transition-state theory on rev-vdW-DF2//r2SCAN+rVV10 predicts that the reaction C3H9Si* + NH3 → C3H11NSi + H* at a full inhibitor layer of (dimethylamino)trimethylsilane (bound by SiMe3(NMe2) + H* → SiC3H9* + C2H7N; 0.7 per nm²) on methylated a-SiO₂ slab modeling SiOCH, bearing 2.8 Si-CH₃ groups and 1.4 OH groups per nm² (1.45 nm² cell, gas at 10 Pa) (remark: r2SCAN+rVV10 missed its lab check on layers' densities and losses; one patch of a glass that a learned potential made; the slab may have a lower form) has an Arrhenius activation energy E_a with the adsorbed state as initial state, T = 250 °C of 1.34 eV, a common logarithm of the forward reaction rate coefficient (per second, from the adsorbed state) at 250 °C of -3.1, a log10(k_−1/s⁻¹) for the reverse step at 250 °C of 3.3, an Arrhenius activation energy for product desorption into the gas phase at 250 °C of 0.73 eV, a log10 of the first-order rate constant for desorption of the gaseous product in s⁻¹ at 250 °C of 10.9 and a log10 of the reactive sticking probability at 250 °C of -14.8.